Computed values

| formula | symmetry | functional | remark | top zone-centre optical mode [cm-1] |
|---|---|---|---|---|
| Hf1 Si3 Ti2 V2 | #47 | PET-OMat-S (machine-learned potential) | without LO-TO splitting | 383 |